DFT results

PET-OMat-S (machine-learned potential) gives the Nb-Ru-Co compound Nb2Ru5Co in Pmmm, #47 a bulk modulus of 249 GPa.

PBEsol+SOC predicts that the Ta-Ti-Ir compound Ta3Ti3Ir2 in R32, #155 (remark: doubtful: it includes the strain energy of another functional's geometry) has an energy of formation of -0.57 eV per atom.

PBEsol predicts that RbReO4 in I41/a (+3% biaxial strain in the (100) plane) (remark: without LO-TO splitting) has a top optical phonon of 978 cm⁻¹.

r²SCAN+D3(BJ) gives W2N3 in P63/mmc (at 4.5 GPa) a density of states within about 0.2 eV of the Fermi level of 0.346 states/eV per atom.

optB86b-vdW predicts that magnesium zinc platinum silicide (MgZnPt3Si) in R3m, #160 has a theoretical band gap of 0.00 eV.

PBEsol+SOC gives potassium nickel rhodium chloride (KNiRhCl6) in P-31m, #162 a net moment of 0.17 μB per atom.

r2SCAN gives NaScAsH in P63mc (on the lattice of NaAlAsH) an elastic constant C33 of 46.58 GPa, an elastic constant C44 of 25.74 GPa, a Poisson's ratio (Hill average) of 0.390, a longitudinal speed of sound in a polycrystal of 4.548 km/s, a transverse speed of sound in a polycrystal of 1.930 km/s and an elastic Debye temperature of 245.0 K.

r²SCAN-L gives theta-Al2Cu in I4/mcm a density of states within about 0.2 eV of the Fermi level of 0.336 states/eV per atom.

PBEsol predicts that the Zr-Ag-Zn compound ZrAgZn in P-62m, #189 has a theoretical band gap of 0.00 eV.

PBEsol gives the Fe-Pd-Pt-Ni compound Fe8Pd3Pt2Ni3 in Amm2, #38 an energy of formation of -0.06 eV per atom.

HSE06+D3(BJ) gives C22H10Cl4N2 in P-1, #2 (pressurized to 4 GPa) (remark: doubtful) a hole mass (harmonic mean over directions) of 1.448 m_e.

rev-vdW-DF2 gives ZrS2I2 in P-1 a volume of 30.4 Å³ per atom.

SCAN+rVV10 predicts that AsS in Fm-3m, #225 has an energy of formation of 0.15 eV per atom. In experiments on AsS (β, realgar), the formation enthalpy is -31 kJ/mol (298.15 K).

rVV10 predicts that SiMnSe4 in C2/m, #12 (ε_biax = -1% in the (100) plane) has a net moment of 0.47 μB per atom.

SevenNet-l3i5 (machine-learned potential) predicts that calcium lead tin oxide (CaPbSn2O6) in Fm-3m, #225 (remark: without LO-TO splitting) has a top optical phonon of 775 cm⁻¹.

DD-r²SCANH gives tin lead oxide (Sn3Pb5O8) in I4mm, #107 (remark: doubtful) an onset of strong absorption (10 per μm) of 3.632 eV.

HSE06 gives Al5NPAs3 in R3m (at 6 GPa) a lattice constant a of 3.731 Å, a lattice constant c of 46.11 Å, a density of 3.627 g/cm³, a mean distance to the nearest neighbour of 2.224 Å, a shortest distance from As to its first shell of neighbours of 2.343 Å and a longest distance from As to its first shell of neighbours of 2.392 Å.

r2SCAN predicts that Zr5PtFe4 in P4/mmm (spins alternating (110) planes) (remark: doubtful: it includes the strain energy of another functional's geometry) has an energy relative to the ferromagnetic start of 107.0 meV per Fe atom.

PET-OMat-S (machine-learned potential) predicts that Ti5Fe in Cmmm has an energy of formation of -0.12 eV per atom.

rMS-RPBEl gives ordered VS0.8Se1.2 in P3m1, #156 (uniaxially strained by -3.6% along [1-100]) a theoretical band gap of 0.00 eV.

PBEsol predicts that scandium manganese bromide (ScMnBr5) in C2/c, #15 has an energy of formation of -1.36 eV per atom.

PET-OMat-S (machine-learned potential) gives the Nb-Ru-Pt compound Nb3Ru4Pt in I4/mmm, #139 an elastic constant C11 of 366.7 GPa, an elastic constant C12 of 123.1 GPa, an elastic constant C13 of 195.1 GPa, an elastic constant C33 of 275.9 GPa and an elastic constant C44 of 99.24 GPa.

PET-MAD-S 1.6 (machine-learned potential) predicts that the Ta-Ti-Mo compound TaTi2Mo3 in I4/mmm, #139 has a bulk modulus of 168 GPa.

rMS-RPBEl gives Sn4C2TeSe in P-6m2, #187 a density of states within about 0.2 eV of the Fermi level of 0.401 states/eV per atom.